Simulation summary

TaSSe, two-dimensional structure, uniaxial strain of +3% parallel to the shortest primitive vector by r2SCAN (remark: doubtful) -> WF 5.9 eV